Computed values

[LDA] wurtzite ZnO with Y on 8.33% of the cation sites and compensating vacancies on 4.17% of the cation sites, stress-free, one quasi-random Zn42Y4O48 cell, single domain (remark: not checked against measurements; functionals disagree widely): piezoelectric constant e33 = 1.13 C/m2